Relaxed structures from a DFT study of interstitial H at the Al core of the 90° Shockley partial in AlAs (F-43m)

They can include metastable forms and reference structures, such as a clean host or a free molecule. Learned potentials proposed many of the starting structures, and made any amorphous part.

The defect in the dipole's cell (Al288As288H, net moment 1 μB), relaxed in r2SCAN:
577
Lattice="19.6482 -19.728 0.0167 22.0094 19.728 -0.0284 0 0 16.0645" pbc="T T T"
As 20.429 -16.856 0.017
Al 22.722 -16.022 0.012
As 15.678 -13.562 0.019
As 22.628 -13.563 0.01
Al 18.001 -12.737 0.017
As 10.991 -10.271 0.027
As 17.976 -10.272 0.011
Al 20.298 -9.451 0.007
Al 13.324 -9.431 0.006
As 20.338 -6.988 0.006
Al 15.718 -6.152 0.002
Al 22.657 -6.161 0
Al 29.516 -6.243 0.015
Al 8.61 -6.134 0.018
As 29.554 -3.797 0.001
As 36.249 -3.761 0.018
As 8.519 -3.673 0.015
Al 3.805 -2.875 0.01
Al 18.215 -2.869 -0.001
Al 1.085 0.415 0.013
Al 7.937 0.419 0.001
As 35.469 2.824 0.019
As 21.202 2.876 -0.008
Al 23.534 3.712 -0.011
Al 37.786 3.698 0
Al 16.698 3.762 -0.004
As 30.656 6.109 0.035
As 16.757 6.202 0.004
As 23.64 6.171 -0.004
Al 19.054 7.008 -0.002
Al 25.972 6.983 0.002
Al 32.994 6.962 0.013
As 12.157 9.425 -0.015
As 26.002 9.449 0
As 19.066 9.459 0.004
Al 14.457 10.231 0.023
Al 21.367 10.284 -0.004
Al 28.329 10.272 0.012
As 21.319 12.742 -0.005
As 28.299 12.74 -0.003
Al 16.704 13.519 0.005
Al 23.626 13.563 -0.009
As 23.507 16.021 -0.018
Al 18.862 16.843 -0.01
As 3.42 -0.427 0.052
Al 30.649 3.621 0.085
As 14.422 12.673 0.064
Al 31.846 -3.009 0.173
Al 13.991 0.616 0.252
As 32.246 -0.641 0.539
Al 11.663 0.619 1.356
As 12.26 -3.572 1.861
As 34.748 -0.517 1.937
Al 24.381 0.424 1.927
As 10.984 2.939 1.909
Al 6.48 3.76 1.948
As 16.974 -16.849 2.027
Al 19.281 -16.018 2.026
As 19.172 -13.56 2.021
As 26.066 -13.525 1.993
Al 14.476 -12.768 2.028
Al 21.479 -12.737 2.016
As 14.475 -10.281 2.019
As 21.448 -10.278 2.013
As 28.339 -10.279 1.996
Al 16.811 -9.45 2.021
Al 30.656 -9.518 2.005
Al 9.83 -9.406 2.037
Al 23.753 -9.449 2.01
As 30.645 -7.088 2.007
As 16.856 -6.979 2.023
As 23.782 -6.994 2.008
As 9.842 -6.909 2.024
Al 19.194 -6.161 2.015
Al 26.092 -6.189 2.002
Al 12.192 -6.064 1.958
As 5.021 -3.682 2.03
As 19.331 -3.697 2.017
As 26.184 -3.729 1.996
Al 21.673 -2.86 2
Al 28.49 -2.937 2.002
Al 35.14 -2.919 2.04
Al 14.711 -2.824 1.985
As 28.804 -0.478 1.951
As 22.025 -0.41 1.983
Al 4.588 0.423 2.031
Al 17.559 0.412 2.03
Al 39.323 0.422 1.989
As 4.222 2.872 2.002
As 17.775 2.872 2.005
As 24.701 2.875 1.987
Al 34.211 3.56 2.036
Al 20.079 3.709 2.005
Al 27.072 3.672 1.994
Al 13.253 3.805 1.966
As 27.147 6.145 2.005
As 34.152 6.069 2.013
As 13.301 6.236 2.002
As 20.181 6.167 2.006
Al 8.716 7.012 1.954
Al 15.611 6.997 2.011
Al 22.492 6.999 2.005
Al 29.494 6.953 2.046
As 15.612 9.438 2.026
As 29.517 9.444 2.021
As 22.522 9.461 2.006
Al 17.907 10.265 2.012
Al 24.839 10.285 2.007
As 17.861 12.717 2.013
As 24.806 12.749 2.003
Al 20.151 13.554 2.004
Al 27.126 13.58 2.006
As 20.032 16.009 1.994
Al 22.317 16.847 1.989
As 21.999 19.303 1.991
Al 32.93 -6.266 2.106
Al 7.348 -2.831 2.055
As 6.969 -0.376 2.102
As 15.285 -0.429 2.057
As 31.775 2.759 2.133
As 32.89 -3.833 2.207
Al 31.075 0.375 2.38
As 11.826 -0.399 3.687
Al 11.206 -2.778 3.937
Al 27.687 0.412 3.903
Al 35.868 0.401 3.906
Al 9.892 3.791 3.923
As 20.44 -16.853 4.033
Al 22.734 -16.02 4.031
As 15.685 -13.561 4.031
As 22.628 -13.566 4.024
Al 18.006 -12.737 4.028
Al 24.922 -12.736 4.014
As 10.992 -10.279 4.038
As 17.981 -10.275 4.024
As 24.885 -10.288 4.015
Al 20.301 -9.454 4.021
Al 27.189 -9.493 4.005
Al 13.316 -9.407 4.018
As 27.186 -7.055 4.01
As 20.341 -6.993 4.018
As 13.338 -6.913 3.996
Al 29.502 -6.334 4.012
Al 22.657 -6.162 4.013
Al 15.699 -6.127 4.029
Al 8.683 -6.022 4.036
As 29.495 -3.918 3.991
As 36.282 -3.759 4.039
As 15.805 -3.658 4.037
As 22.782 -3.703 4.009
As 8.714 -3.495 4.037
Al 3.786 -2.881 4.029
Al 18.19 -2.852 4.022
Al 25.101 -2.88 4.001
As 3.446 -0.424 4.022
As 25.387 -0.425 3.98
As 38.226 -0.419 3.996
Al 1.12 0.421 4.01
Al 14.133 0.393 4.033
Al 20.924 0.424 4.022
As 28.217 2.836 4.027
As 14.334 2.866 3.962
As 21.215 2.877 4.009
As 35.478 2.85 4.03
As 7.574 3.052 4.006
Al 16.636 3.694 4.004
Al 23.546 3.71 3.998
Al 37.799 3.703 4.004
As 9.86 6.228 3.962
As 16.726 6.151 4.016
As 23.653 6.175 4.007
Al 12.162 7.02 4.004
Al 19.03 6.979 4.012
Al 25.984 6.998 4.009
Al 32.995 6.953 4.021
As 19.053 9.435 4.015
As 12.151 9.453 4.013
As 26.024 9.472 4.011
Al 14.465 10.224 4.037
Al 21.356 10.271 4.014
Al 28.356 10.313 4.02
As 21.313 12.73 4.011
As 28.359 12.804 4.009
Al 16.719 13.52 4.029
Al 23.618 13.555 4.009
As 23.495 16.014 4
Al 18.887 16.853 4.005
As 18.581 -0.41 4.079
Al 30.636 3.606 4.128
As 30.653 6.097 4.075
As 14.444 12.658 4.071
Al 31.715 -3.039 4.218
Al 7.713 0.653 4.184
H 9.293 0.461 4.63
As 31.211 -0.621 4.741
Al 10.702 0.614 5.569
As 28.9 -0.618 5.761
As 34.859 -0.468 5.936
As 10.983 2.987 5.947
As 16.969 -16.848 6.046
Al 19.281 -16.02 6.044
As 19.169 -13.561 6.039
As 26.062 -13.512 6.039
Al 14.514 -12.724 6.037
Al 21.479 -12.74 6.035
As 14.492 -10.252 6.024
As 21.445 -10.281 6.031
As 28.342 -10.274 6.015
Al 23.75 -9.454 6.022
Al 30.652 -9.497 6.038
Al 9.83 -9.41 6.044
Al 16.826 -9.441 6.03
As 30.645 -7.061 6.042
As 16.868 -6.978 6.024
As 23.775 -7.002 6.022
As 9.841 -6.913 6.041
Al 19.203 -6.161 6.025
Al 26.087 -6.211 6.019
Al 12.191 -6.074 6.026
As 26.164 -3.76 6.014
As 5.006 -3.704 6.029
As 19.338 -3.703 6.02
As 12.257 -3.581 6.026
Al 28.477 -3.034 5.987
Al 21.676 -2.865 6.018
Al 35.138 -2.931 6.033
Al 7.324 -2.838 6.027
As 22.029 -0.417 6.026
Al 24.344 0.441 6
Al 39.361 0.428 5.99
As 4.216 2.879 6.029
As 17.751 2.869 6.019
As 24.683 2.889 6.014
Al 13.302 3.742 5.983
Al 20.069 3.699 6.013
Al 27.039 3.705 6.008
As 13.296 6.186 6.001
As 20.175 6.161 6.019
As 27.135 6.169 6.024
As 34.2 6.16 6.031
Al 8.718 7.012 5.983
Al 15.602 6.981 6.025
Al 22.49 6.991 6.015
As 15.609 9.426 6.042
As 22.519 9.453 6.02
As 29.512 9.46 6.034
Al 17.909 10.247 6.025
Al 24.837 10.274 6.019
As 17.874 12.695 6.025
As 24.8 12.738 6.015
Al 20.159 13.552 6.022
Al 27.119 13.564 6.013
As 20.045 16.011 6.013
Al 22.331 16.852 6.014
As 22.051 19.314 6.009
Al 32.947 -6.285 6.094
Al 14.674 -2.797 6.065
As 6.756 -0.419 6.124
Al 4.464 0.419 6.072
Al 17.391 0.423 6.074
Al 34.293 3.692 6.051
Al 6.475 3.777 6.051
Al 29.481 6.977 6.056
As 32.914 -3.848 6.163
As 15.001 -0.348 6.19
As 31.957 2.826 6.155
Al 32.626 0.442 6.435
As 10.212 -0.426 7.729
Al 10.85 -2.824 7.944
As 25.553 -0.417 7.941
Al 27.938 0.418 7.881
Al 35.967 0.392 7.915
As 22.634 -13.558 8.044
Al 18.006 -12.733 8.049
Al 24.919 -12.693 8.038
As 17.978 -10.268 8.044
As 24.898 -10.247 8.032
Al 27.21 -9.453 8.023
Al 13.325 -9.432 8.037
Al 20.3 -9.449 8.04
As 13.368 -6.956 8.014
As 20.34 -6.986 8.038
As 27.231 -7.001 8.028
Al 15.718 -6.151 8.035
Al 22.66 -6.159 8.032
Al 29.542 -6.215 8.044
As 29.608 -3.75 8.034
As 36.278 -3.792 8.029
As 15.853 -3.693 8.03
As 22.792 -3.696 8.027
Al 18.214 -2.869 8.033
Al 25.116 -2.863 8.012
As 18.584 -0.426 8.028
As 38.278 -0.433 8.002
Al 20.902 0.427 8.014
As 7.629 2.901 8.02
As 21.2 2.879 8.025
As 28.248 2.859 7.992
As 14.412 3.016 8.021
Al 23.531 3.716 8.021
Al 37.803 3.709 8.033
Al 9.883 3.787 7.987
Al 16.7 3.764 8.031
As 9.86 6.222 7.986
As 16.758 6.204 8.035
As 23.639 6.175 8.029
Al 12.169 6.991 8.013
Al 19.056 7.009 8.031
Al 25.97 6.987 8.034
Al 32.992 6.969 8.039
As 12.158 9.426 8.017
As 19.067 9.459 8.037
As 26.001 9.452 8.033
Al 21.369 10.283 8.031
Al 28.329 10.275 8.043
As 21.324 12.741 8.031
As 28.299 12.743 8.03
Al 16.721 13.491 8.03
Al 23.631 13.563 8.028
As 23.516 16.022 8.022
Al 18.885 16.831 8.021
As 20.439 -16.852 8.055
Al 22.731 -16.018 8.056
As 15.681 -13.555 8.051
As 10.99 -10.267 8.058
Al 8.611 -6.134 8.053
As 8.52 -3.672 8.054
Al 3.814 -2.872 8.055
As 3.461 -0.42 8.119
Al 1.125 0.421 8.071
Al 7.927 0.441 8.084
As 35.481 2.832 8.053
Al 30.646 3.628 8.109
As 30.655 6.114 8.063
Al 14.461 10.224 8.053
As 14.431 12.667 8.092
Al 31.928 -3.02 8.231
Al 13.994 0.618 8.291
As 32.485 -0.612 8.733
Al 11.673 0.612 9.417
As 34.766 -0.612 9.806
As 12.263 -3.581 9.9
As 28.83 -0.474 9.94
As 26.067 -13.519 10.027
As 21.451 -10.276 10.045
As 28.338 -10.274 10.028
Al 30.655 -9.522 10.038
Al 23.757 -9.446 10.043
As 30.642 -7.092 10.039
As 23.788 -6.99 10.038
Al 19.194 -6.16 10.047
Al 26.098 -6.184 10.032
Al 12.193 -6.069 9.991
As 19.331 -3.697 10.05
As 26.194 -3.723 10.021
Al 21.671 -2.859 10.031
Al 28.502 -2.934 10.029
Al 14.709 -2.818 10.021
As 22.024 -0.409 10.015
Al 24.377 0.428 9.959
Al 39.32 0.43 10.027
As 4.229 2.871 10.04
As 10.979 2.933 9.966
As 17.774 2.874 10.039
As 24.699 2.878 10.018
Al 20.078 3.711 10.039
Al 27.069 3.676 10.025
Al 6.483 3.766 10.013
Al 13.246 3.804 10.008
As 27.145 6.148 10.036
As 34.149 6.082 10.04
As 13.302 6.235 10.038
As 20.181 6.169 10.041
Al 8.715 7.018 9.995
Al 15.611 6.994 10.045
Al 22.492 7.001 10.04
As 22.523 9.462 10.041
Al 17.909 10.261 10.047
Al 24.841 10.287 10.042
As 24.811 12.752 10.039
Al 20.155 13.549 10.04
Al 27.132 13.588 10.043
As 20.035 16.007 10.034
Al 22.321 16.848 10.028
As 21.995 19.304 10.03
As 16.98 -16.843 10.061
Al 19.29 -16.014 10.062
As 19.174 -13.557 10.055
Al 14.477 -12.763 10.059
Al 21.482 -12.734 10.051
As 14.475 -10.279 10.052
Al 9.829 -9.404 10.07
Al 16.812 -9.449 10.053
As 16.856 -6.978 10.055
As 9.842 -6.908 10.059
Al 32.935 -6.31 10.142
As 5.035 -3.674 10.068
Al 35.148 -3.043 10.053
Al 7.358 -2.798 10.098
As 15.278 -0.423 10.102
Al 4.653 0.428 10.1
Al 17.553 0.414 10.066
Al 34.199 3.581 10.056
Al 29.49 6.96 10.075
As 15.614 9.435 10.058
As 29.516 9.447 10.052
As 17.864 12.713 10.052
As 7.037 -0.344 10.21
As 31.764 2.782 10.165
As 32.89 -3.878 10.267
Al 31.069 0.405 10.444
As 11.803 -0.394 11.718
Al 27.709 0.406 11.917
As 24.883 -10.289 12.048
Al 27.186 -9.494 12.039
As 27.181 -7.057 12.041
As 20.341 -6.995 12.049
As 13.338 -6.912 12.031
Al 29.498 -6.342 12.046
Al 22.657 -6.163 12.044
As 29.485 -3.925 12.02
As 22.783 -3.704 12.036
Al 25.102 -2.879 12.026
Al 11.2 -2.766 11.967
As 25.402 -0.424 11.999
As 38.11 -0.424 11.972
Al 1.118 0.421 12.045
Al 35.725 0.408 11.966
As 14.332 2.865 11.998
As 21.215 2.877 12.041
As 35.45 2.856 12.048
As 7.571 3.012 12.035
Al 16.631 3.693 12.038
Al 23.547 3.709 12.032
Al 37.79 3.696 12.032
Al 9.869 3.79 11.992
As 9.862 6.231 11.993
As 23.654 6.174 12.041
Al 12.16 7.019 12.04
Al 19.029 6.98 12.048
Al 25.985 6.996 12.044
As 12.151 9.452 12.045
As 26.025 9.47 12.045
Al 21.355 10.271 12.049
As 21.312 12.731 12.048
As 28.362 12.803 12.044
Al 23.618 13.556 12.043
As 23.496 16.015 12.037
Al 18.868 16.85 12.032
As 20.443 -16.852 12.068
Al 22.739 -16.022 12.067
As 15.675 -13.567 12.063
As 22.629 -13.567 12.058
Al 18.001 -12.742 12.06
Al 24.924 -12.738 12.051
As 10.992 -10.277 12.07
As 17.978 -10.278 12.056
Al 20.299 -9.456 12.053
Al 13.316 -9.405 12.052
Al 15.698 -6.125 12.061
Al 8.684 -6.015 12.071
As 36.266 -3.762 12.096
As 15.804 -3.656 12.071
As 8.716 -3.495 12.075
Al 3.788 -2.876 12.064
Al 18.189 -2.852 12.055
As 3.443 -0.423 12.051
As 18.582 -0.41 12.112
Al 14.101 0.394 12.075
Al 20.925 0.423 12.056
As 28.217 2.834 12.054
As 30.648 6.111 12.105
As 16.726 6.151 12.051
Al 32.993 6.956 12.056
As 19.052 9.437 12.053
Al 14.466 10.211 12.074
Al 28.356 10.314 12.054
As 14.444 12.643 12.113
Al 16.714 13.511 12.068
Al 30.626 3.628 12.165
Al 31.7 -3.049 12.264
Al 8.056 0.615 12.305
As 31.177 -0.629 12.734
Al 10.375 0.606 13.42
As 28.888 -0.631 13.79
As 28.337 -10.279 14.048
As 26.148 -3.766 14.041
Al 28.46 -3.05 14.021
Al 21.679 -2.866 14.049
As 34.785 -0.459 14.011
Al 24.36 0.436 14.03
Al 39.277 0.417 14
As 10.989 2.937 13.971
As 24.686 2.885 14.046
Al 13.277 3.732 14.013
Al 20.068 3.697 14.045
Al 27.042 3.696 14.045
As 13.296 6.181 14.033
Al 8.716 7.009 14.011
Al 22.49 6.989 14.049
As 24.8 12.735 14.048
Al 27.119 13.564 14.045
As 20.027 16.019 14.044
Al 22.315 16.855 14.04
As 21.989 19.314 14.013
As 16.953 -16.853 14.071
Al 19.27 -16.027 14.072
As 19.162 -13.566 14.071
As 26.063 -13.524 14.071
Al 14.51 -12.727 14.073
Al 21.473 -12.745 14.066
As 14.49 -10.253 14.057
As 21.44 -10.286 14.063
Al 23.746 -9.46 14.054
Al 30.647 -9.503 14.07
Al 9.831 -9.41 14.079
Al 16.824 -9.442 14.063
As 30.634 -7.071 14.076
As 16.868 -6.979 14.055
As 23.769 -7.007 14.054
As 9.842 -6.914 14.074
Al 32.935 -6.293 14.129
Al 19.202 -6.162 14.057
Al 26.079 -6.217 14.051
Al 12.189 -6.065 14.059
As 5.007 -3.706 14.06
As 19.34 -3.703 14.051
As 12.25 -3.574 14.059
Al 35.098 -2.919 14.087
Al 7.317 -2.815 14.061
Al 14.666 -2.796 14.097
As 6.746 -0.414 14.121
As 22.04 -0.419 14.054
Al 4.474 0.416 14.092
Al 17.385 0.421 14.104
As 4.218 2.876 14.062
As 17.751 2.867 14.05
Al 34.273 3.686 14.093
Al 6.486 3.76 14.061
As 20.175 6.159 14.053
As 27.138 6.162 14.057
As 34.196 6.156 14.063
Al 15.599 6.979 14.06
Al 29.481 6.977 14.095
As 15.609 9.424 14.081
As 22.519 9.451 14.053
As 29.513 9.459 14.068
Al 17.905 10.253 14.062
Al 24.837 10.273 14.052
As 17.865 12.704 14.07
Al 20.15 13.558 14.053
As 32.887 -3.863 14.201
As 14.997 -0.349 14.221
As 31.936 2.84 14.174
Al 32.513 0.439 14.456
As 10.226 -0.403 15.725
Al 27.957 0.404 15.932
As 13.366 -6.953 16.046
Al 25.115 -2.866 16.048
Al 10.838 -2.789 15.971
As 25.562 -0.421 15.976
As 38.235 -0.427 16.035
Al 20.907 0.424 16.043
As 28.252 2.85 16.028
As 7.635 2.886 16.041
As 14.413 3.014 16.046
Al 9.889 3.778 15.976
As 9.859 6.215 16.014
Al 12.166 6.99 16.04
Al 24.915 -12.705 16.063
As 24.889 -10.26 16.065
Al 27.2 -9.469 16.056
As 27.209 -7.022 16.062
As 15.854 -3.694 16.059
As 22.79 -3.698 16.06
As 18.588 -0.427 16.056
Al 35.893 0.362 16.051
